{"compound": "ordered Zr0.5Ti0.5Fe", "space_group": "P4/mmm", "method": "r²SCAN", "interband ε2 (3 eV)": 18, "interband ε2 (5 eV)": 9.1}
{"compound": "TaTeSe", "space_group": "P21/m", "method": "r2SCAN+rVV10", "interband ε2 (0.5 eV)": 45, "interband ε2 (0.75 eV)": 17, "interband ε2 (1 eV)": 17, "interband ε2 (1.25 eV)": 13, "interband ε2 (1.5 eV)": 6.8, "interband ε2 (2 eV)": 4.8}
{"compound": "Ir8Rh", "space_group": "I4/mmm", "method": "r²SCAN", "interband ε2 (3 eV)": 17, "interband ε2 (5 eV)": 5.4}
{"compound": "BaCa2Ga2Mg2", "space_group": "R-3m", "method": "r²SCAN", "interband ε2 (3 eV)": 13, "interband ε2 (5 eV)": 3.7}
{"compound": "GaPdSi2Sr", "space_group": "I-4m2", "method": "r²SCAN", "interband ε2 (3 eV)": 18, "interband ε2 (5 eV)": 7.5}
{"compound": "NTi3Zr", "space_group": "Pm-3m", "method": "r²SCAN", "interband ε2 (3 eV)": 17, "interband ε2 (5 eV)": 6.6}
{"compound": "alpha-ThSi2-type calcium disilicide", "method": "r²SCAN", "interband ε2 (3 eV)": 12, "interband ε2 (5 eV)": 7.5}
{"compound": "C2Hf4Sb", "space_group": "Cmcm", "method": "r²SCAN", "interband ε2 (3 eV)": 13, "interband ε2 (5 eV)": 11}
{"compound": "Ag2MgInS4", "space_group": "I-4", "method": "r²SCAN", "interband ε2 (0.5 eV)": 7.7, "interband ε2 (0.75 eV)": 6.2, "interband ε2 (1 eV)": 4.5, "interband ε2 (1.25 eV)": 2.1, "interband ε2 (1.5 eV)": 1.1, "interband ε2 (2 eV)": 0.72}
{"compound": "Ba3Rh3Sn", "space_group": "Cmcm", "method": "r²SCAN", "interband ε2 (0.5 eV)": 37, "interband ε2 (0.75 eV)": 31, "interband ε2 (1 eV)": 22, "interband ε2 (1.25 eV)": 21, "interband ε2 (1.5 eV)": 22, "interband ε2 (2 eV)": 16}
{"compound": "CoNiP", "space_group": "P4/nmm", "method": "r²SCAN", "interband ε2 (3 eV)": 13, "interband ε2 (5 eV)": 8.5}
{"compound": "Al3HfTi3", "space_group": "P6_3/m", "method": "r²SCAN", "interband ε2 (3 eV)": 18, "interband ε2 (5 eV)": 6.9}
{"compound": "In2NNi6", "space_group": "P4/mmm", "method": "r²SCAN", "interband ε2 (0.5 eV)": 43, "interband ε2 (0.75 eV)": 54, "interband ε2 (1 eV)": 43, "interband ε2 (1.25 eV)": 31, "interband ε2 (1.5 eV)": 20, "interband ε2 (2 eV)": 14}
{"compound": "TaVB2", "space_group": "Amm2", "method": "r²SCAN", "interband ε2 (3 eV)": 15, "interband ε2 (5 eV)": 11}
{"compound": "Ir5Sc4Zr", "space_group": "P4/mmm", "method": "r²SCAN", "interband ε2 (0.5 eV)": 45, "interband ε2 (0.75 eV)": 49, "interband ε2 (1 eV)": 47, "interband ε2 (1.25 eV)": 36, "interband ε2 (1.5 eV)": 29, "interband ε2 (2 eV)": 14}
{"compound": "Ca6InGa", "space_group": "I4/mmm", "method": "r²SCAN", "interband ε2 (0.5 eV)": 77, "interband ε2 (0.75 eV)": 47, "interband ε2 (1 eV)": 25, "interband ε2 (1.25 eV)": 17, "interband ε2 (1.5 eV)": 9.7, "interband ε2 (2 eV)": 4.7}